With DFT (PBE), we obtain for HfO2 (hafnium oxide) [No. 29] (remark: doubtful: it includes the strain energy of another functional's geometry) a total energy with respect to the P42/nmc structure of -23.81 meV/atom.

Calculations on ZrS2 (zirconium disulfide) [No. 14] with PET-MAD-S 1.6+D3(BJ) (machine-learned potential) yield a total energy with respect to the P42/nmc structure of -179.2 meV/atom.

Calculations on anatase-type zirconia with rSCAN (remark: doubtful: it includes the strain energy of another functional's geometry) yield a total energy with respect to the P42/nmc structure of 21.89 meV/atom.

With GFN1-xTB (tight binding), we obtain for ZrSe2 (zirconium diselenide) [No. 141] a total energy with respect to the P42/nmc structure of -74.15 meV/atom.